Calculated properties

WC gives hexagonal HfTiN₂ (P6₃/mmc) a density of states within about 0.4 eV of the Fermi level of 0.144 states/eV per atom.

PET-OMat-S (machine-learned potential) gives the (11-20) surface of TaWMo2P4 (P3m1) (6.4 Å film) a surface energy of 2.26 J/m2.

MS1 predicts that a substitutional sulfur impurity at the carbon site (S_{C}) (next to 2 Hf and 4 Ta) in tetragonal HfTa₄C₅ (I4/m) (on 1 of 15 sublattice sites) has a density of states within about 0.4 eV of the Fermi level of 0.315 states/eV per atom.

PET-MAD-S 1.6 (machine-learned potential) gives a neutral sulfur monovacancy (V_{S}) (site 3 of 4) in monoclinic Pb₃SnS₄ (Pm) (32-atom cell, μ_i = μ_i(pure element)) (remark: doubtful: it includes the strain energy of another functional's geometry) a formation energy of 2.69 eV.

r2SCAN gives the (100) surface of HfNb2Ga2 (P4/mbm) (10.5 Å film) a mean distance to the nearest neighbour of 2.631 Å, a distance between the film's outermost nuclei of 9.094 Å and a shortest distance between two atoms of 2.532 Å.

HSE06 predicts that the (001) surface of ThCl4 (I41/a) (12.8 Å film) has a surface energy of 0.17 J/m2.

HSE12 predicts that an orthorhombic HfTi₅In₆(0 0 1) slab (Immm) (19.0 Å thick film) has a calculated band gap of 0.00 eV.

PBEsol+SOC predicts that tetragonal CsNiC₂N₂Br (I4/mmm) has a largest spin moment on one atom of 1.442 μB and a largest orbital moment on one atom, in size of 0.108 μB.

PET-OMAD-S (machine-learned potential) predicts that tetragonal YAu₄Ag₂ (I4/mmm) has a volume of 18.7 Å³/atom.

HSE06 gives PdAuIn2 (P-3m1) a density of states within about 0.2 eV of the Fermi level of 0.355 states/eV per atom and a mean Fermi velocity of 10.80 10⁵ m/s.

r2SCAN gives a tetragonal SrTaIr(1 0 0) slab (P4/nmm) (9.0 Å thick film) a surface energy of 1.48 J/m2.

HSE06 gives a substitutional mercury impurity at the gallium site (Hg_{Ga}) in tetragonal CaZn₃Ga (I4mm) (on 1 of 5 sublattice sites) a density of states within about 0.4 eV of the Fermi level of 0.353 states/eV per atom.